## F-terminated α-Al2O3(0001) (10.2 F/nm²), ligand transfer F* + HI → I* + HF, which hands I to a top Al atom (originally bonded to 2 O and 2 F), 1.37 nm² supercell
transition-state theory on rev-vdW-DF2//r2SCAN+rVV10 results
remark: r2SCAN+rVV10 missed its lab check on barriers; a lower path may exist; the products lie above the transition state; the starting site has a lower form
log10 of the rate of crossing the barrier in s⁻¹ (from the gas at 1 Torr, per free site, 150 °C): -0.1
log10 of the rate of crossing the barrier in s⁻¹ (from the gas at 1 Torr, per free site, 250 °C): 0.4
log10 of the rate of crossing the barrier in s⁻¹ (from the gas at 1 Torr, per free site, 350 °C): 0.8
log10 of the rate constant of crossing the barrier in s⁻¹ (from the adsorbed state, 150 °C): 7.7
log10 of the rate constant of crossing the barrier in s⁻¹ (from the adsorbed state, 250 °C): 8.6
log10 of the rate constant of crossing the barrier in s⁻¹ (from the adsorbed state, 350 °C): 9.2

## SiHMe3 adsorbed on hydroxylated monoclinic HfO2(001), with 7.6 bridging OH per nm², adsorbed without dissociation, 0.95/nm²
r2SCAN+rVV10 results
deformation energy of the surface: 0.10 eV
deformation energy of the adsorbate: 0.04 eV
interaction energy of the deformed adsorbate and surface: -0.84 eV
nonlocal dispersion term of the adsorption energy: -0.36 eV

## MgSe2Zn (space group #115), nickel atom occupying a zinc lattice site (Ni_Zn), atomically ordered alloy
r2SCAN+rVV10 results
unpaired electrons (charge +1): 3
unpaired electrons (charge 0): 2
unpaired electrons (charge -1): 1
local moment on the Ni atom (charge +1, in its PAW sphere): 1.52 μB
local moment on the Ni atom (charge 0, in its PAW sphere): 1.47 μB
local moment on the Ni atom (charge -1, in its PAW sphere): 0.92 μB

## rhombohedral bismuth(III) selenide, bromine atom occupying a selenium lattice site (Br_Se), Wyckoff 6c, CN = 3 (Bi), d_avg = 2.85 Å
r2SCAN+rVV10 results
Bader charge of the Br atom (defect charge +1): -0.53 e

## H/Ge(110) at a coverage of one H on every top-layer Ge atom, etch step (*Ge)(*GeH)2Ge(OH) + H2O(g) + H2O(g) → (*Ge)(*GeH)Ge(OH)2 + *GeH2 + H2O(g) (H2O breaking the Ge-Ge chain bond, with a second H2O as the proton's relay), cell area 1.36 nm²
transition-state theory on rev-vdW-DF2//r2SCAN+rVV10 results
remark: r2SCAN+rVV10 missed its lab check on barriers; a lower path may exist
log10 of the rate constant of crossing the barrier in s⁻¹ (from the adsorbed state, 25 °C): -23.7
log10 of the rate constant of crossing the barrier in s⁻¹ (from the adsorbed state, 250 °C): -8.8
log10 of the rate constant of crossing the barrier in s⁻¹ (from the adsorbed state, 600 °C): -0.8

## amorphous In-Ga-Zn-O (In:Ga:Zn = 3:1:1), O atom (bonded to 2 In and 2 Zn at 1.89 to 2.21 Å), defect-free quenched configuration #6
DFT (r2SCAN) results
remark: such values missed their lab check; a learned potential made the glass
quadrupole coupling C_Q of ¹⁷O: 1.60 MHz
field-gradient asymmetry η: 0.77

## aqueous reaction of water with the InN model cluster InCl2(H2O)-NHIn(OH)2(H2O) that breaks the In–N bond, hydrolysis in pure H₂O, 3 explicit waters in addition to the reactants
ωB97M-V/SMD//B3LYP-D4 results
remark: this method missed its lab check; the metal has fewer neighbors than in many solids, so may react far more easily than its film; the metal may hold too few waters; ωB97M-V's barriers on metals are below measured ones; forms with a further bridge, which can be much lower, were left out
gas-phase electronic part of the Gibbs energy barrier at 25 °C: 115.7 kJ/mol
continuum solvation part of the Gibbs energy barrier at 25 °C: -42.5 kJ/mol
zero-point part of the Gibbs energy barrier at 25 °C: -8.7 kJ/mol
thermal enthalpy part of the Gibbs energy barrier at 25 °C: 2.0 kJ/mol
entropic (-TΔS) part of the Gibbs energy barrier at 25 °C: -6.7 kJ/mol

## bare (110) surface of rutile SnO2, reaction Sn(OiPr)* + iPrOH(g) → Sn(OiPr)2* + H* (on O) at a top Sn atom (originally bonded to 5 O), 1.29 nm² supercell
HSE06-D3(BJ)//r2SCAN+rVV10 results
remark: not checked against measurements; a state may be metastable; sensitive to the slab's thickness
reaction energy of the ligand's uptake: 0.04 eV

## scission of Zr(C2H4)I3* into ZrI3* and C2H4* on Al-terminated ZrAl3 (110) in the D0₂₃ (ZrAl3-type) structure
r2SCAN+rVV10//rev-vdW-DF2 results
remark: this method puts whole depositions too far uphill
reaction energy (each species adsorbed separately): 0.46 eV

## vacancy-compensated Pr-doped HfO2 in the antipolar Pbca structure, 12.5% Pr on cation sites, 3.12% V_O on O sites, relaxed lattice parameters and positions (zero stress), one Hf28Pr4O62 SQS, no configurational averaging
r2SCAN+rVV10 results
remark: not checked against measurements; the polar phase is strongly distorted
energy relative to the polar Pca21 phase: -5.9 meV per formula unit

## monoclinic CoGe (space group C2/m)
r2SCAN + spin-orbit coupling results
remark: not checked against measurements
ballistic conductance per area (across the (001) plane): 0.430 ×10¹⁵ S/m²
ballistic conductance per area (across the (100) plane): 0.331 ×10¹⁵ S/m²
ballistic conductance per area (across the (010) plane): 0.943 ×10¹⁵ S/m²
ballistic conductance per area (across the (110) plane): 0.903 ×10¹⁵ S/m²
ballistic conductance per area (across the (101) plane): 0.416 ×10¹⁵ S/m²
ballistic conductance per area (across the (011) plane): 0.832 ×10¹⁵ S/m²

## the aqueous conversion of [Y(C2H4O7P2)(H2O)4]⁻ (capped trigonal prismatic, singlet, ligand bound by 3 phosphoryl O, protonated at alcohol O) to [Y(C2H5O7P2)(OH)(H2O)6]⁻ (dodecahedral, singlet, ligand bound by 1 phosphoryl O, protonated at alcohol O and phosphoryl O), balanced by liquid water; ligand, in any protonation state: 1-hydroxyethane-1,1-diphosphonate
PBE0-D3(BJ)/SMD//B3LYP-D4 with no outer waters results
remark: not checked against measurements
standard Gibbs energy change at 25 °C: 40.7 kJ/mol